r2SCAN+rVV10 predicts that a Pca2_1 ZrO$_{2}$ (011) slab in vacuum (12 cation layers) (c as the polar axis, uptake of 3 H$_{2}$O per surface plus transfer of 1 H⁺ from the positive to the negative surface, cell area 38 Å²) (remark: not checked against measurements; sensitive to the arrangement of H) has a difference in vacuum energy level, positively poled face minus negatively poled face of 0.49 eV. PBEsol on r2SCAN+rVV10 geometries gives a free-standing (101) film of 16 cation layers cut from polar orthorhombic (Pca21) Hf0.5Zr0.5O2 (polar axis c, Hf and Zr in alternate planes, bare) (remark: not checked against measurements; unsure, as the film's gap is nearly or fully closed in r2SCAN+rVV10; it may have no barrier to the lower form; only metastable) a difference in vacuum energy level, positively poled face minus negatively poled face of -4.26 eV. r2SCAN on r2SCAN+rVV10 geometries predicts that a Pca2_1 HfO$_{2}$ (001) slab in vacuum (6 cation layers) (spontaneous polarization along c, positive termination gains 1 F⁻ and negative termination gains 1 H⁺, both per 26 Å²) (remark: not checked against measurements; sensitive to the arrangement of H) has a difference in vacuum energy level, positively poled face minus negatively poled face of -0.10 eV.